Simulation summary

| Formula | Symmetry | Method | Remark | Result |
|---|---|---|---|---|
| BaP15 | P-1 | r2SCAN+rVV10 | - | states at the Fermi level 0.30 per eV per atom |
| Sc4Rh5In | P4/mmm | r²SCAN | metallic, and in good metals electrons carry most of the heat | bulk over shear modulus 2.26; longitudinal sound speed 5.50 km/s; transverse sound speed 2.90 km/s; mean sound speed 3.25 km/s; Debye temperature 380 K; minimum lattice thermal conductivity 0.97 W/(m K) |